DFT results

| Formula | Space group | System | Method | Remark | Result | observed |
|---|---|---|---|---|---|---|
| ZrNi4Sb | F-43m | - | PBEsol+DMFT | - | largest lasting moment of a d shell in the paramagnet 0.137 μB; largest instantaneous moment of a d shell 1.006 μB; mass enhancement of the quasiparticles 1.572 | - |
| Hf6InGaN | F-43m | - | HSE | doubtful: it includes the strain energy of another functional's geometry | formation energy -0.56 eV per atom | - |
| CaPr2Sc2O7 | I4/mmm | - | GGA-PBEsol | - | formation energy -3.33 eV per atom | - |
| ZrCo5 | F-43m | -3.6% uniaxial strain along [111] | r²SCAN | - | calculated band gap 0.00 eV | - |
| Mn7Pd9 | I4/mmm | at 12 GPa | r²SCAN | not the ground state | lattice constant a 8.165 Å; lattice constant c 6.738 Å; density 9.923 g/cm³; mean distance to the nearest neighbour 2.597 Å; shortest distance from Pd to its first shell of neighbours 2.569 Å; longest distance from Pd to its first shell of neighbours 3.153 Å | - |
| La3HfN2 | I4/mmm | - | PET-OMat-S (machine-learned potential) | - | bulk modulus 81 GPa | - |
| CaPb3Ge2O8 | C2 | - | HSE | - | calculated band gap 4.02 eV | - |
| ZrTaSTe3 | P3m1 | -3% biaxial strain in the (0001) plane | rVV10 | - | calculated band gap 0.00 eV | - |
| YFeIrSi2 | I-4m2 | +2% biaxial strain in the (001) plane, other dimensions held | GGA-PBEsol | - | density of states within about 0.2 eV of the Fermi level 0.441 states/eV per atom; energy relative to the unstrained cell 15.20 meV/atom; mean in-plane stress, positive in tension 7.626 GPa | - |
| 3C-SiC | - | - | r²SCAN | - | density 3.221 g/cm³; mean distance to the nearest neighbour 1.886 Å; lattice constant a 4.356 Å; shortest distance from Si to another atom 1.886 Å | density 3.17 g/cm³ (β, whiskers), a = 4.348 Å (β (sphalerite), 298 K) |
| Nb2MoO8 | Cmm2 | - | GW (G₀W₀@r²SCAN) | - | calculated band gap 2.69 eV | - |
| Cd2WVN4 | P-6m2 | on the lattice of Cd2WMoN4 | AM05 | - | magnetic moment 0.06 μB per atom | - |
| Sc5PdSn4 | P4/mmm | - | HSE | - | density of states within about 0.2 eV of the Fermi level 0.715 states/eV per atom | - |
| Sr2Pd2Ag | Immm | - | rVV10 | - | density of states within about 0.2 eV of the Fermi level 0.336 states/eV per atom | - |
| La2Zr2O7 | C2/m | +3% biaxial strain in the (001) plane, other dimensions held | r²SCAN | - | calculated band gap 4.52 eV | - |
| Mg3Pd4Ga2 | P-3m1 | -1.2% biaxial strain in the (0001) plane | r²SCAN+SOC | doubtful | energy relative to the unstrained cell 3.211 meV/atom | - |